mBEEF gives ScRhAu2 in P4/mmm (+3% uniaxial strain along [110]) a volume of 16.4 Å³/atom. r2SCAN gives Ga5P4As in Imm2 a longitudinal speed of sound in a polycrystal of 6.045 km/s, a transverse speed of sound in a polycrystal of 3.590 km/s and an elastic Debye temperature of 430.9 K. TPSS predicts that LiCuInGaTe4 in I-4 (remark: doubtful: it includes the strain energy of another functional's geometry) has an energy of mixing from Cu2InGaTe4 and Li2InGaTe4 in the I-4 structure of 9.053 meV/atom. r2SCAN gives Zn2GeO4 in I-42m a calculated smallest direct gap of 2.662 eV. Experiment gives Zn2GeO4 (R-3) a band gap of 4.68 eV. LDA predicts that MgHg2ZnSe4 in R3m (+1.6% uniaxial strain along [0001]) has a volume of 26.1 Å³/atom. PET-OMAD-S (machine-learned potential) gives Sc3SnO in Pm-3m a shear modulus (Hill average) of 46.76 GPa, a Young's modulus (Hill average) of 121.6 GPa, an elastic constant C11 of 155.6 GPa, an elastic constant C12 of 74.40 GPa, an elastic constant C44 of 51.40 GPa and a Poisson's ratio (Hill average) of 0.300. vdW-DF3-opt2 predicts that VIr3 in P63/mmc has an energy of formation of -0.51 eV/atom. PBEsol gives Sc3IrRuTl in I4/mmm a longitudinal speed of sound in a polycrystal of 4.554 km/s, a transverse speed of sound in a polycrystal of 2.527 km/s and an elastic Debye temperature of 319.0 K. MACE-MPA-0 (machine-learned potential) gives Hf2S (dihafnium sulfide) in P63/mmc (-1.2% biaxial strain in the (10-10) plane) a volume of 19.3 Å³/atom. mBEEF gives ordered BaGa0.5Al0.5 in R3m (+3% biaxial strain in the (0001) plane) a volume of 43.0 Å³/atom. PET-OMAD-S (machine-learned potential) gives Sc2Pt2BiSb in P-4m2 a shear modulus (Hill average) of 51.56 GPa, a Young's modulus (Hill average) of 134.1 GPa, a highest zone-centre vibration of the computed cell of 241.9 cm⁻¹, an energy of mixing from ScPtSb and ScPtBi in the F-43m structure of 1.570 meV/atom, a Poisson's ratio (Hill average) of 0.300 and a longitudinal speed of sound in a polycrystal of 4.170 km/s. HSE06 predicts that ordered Sn0.625Si0.375 in P-43m (remark: doubtful: it includes the strain energy of another functional's geometry) has an energy of formation of 0.14 eV/atom.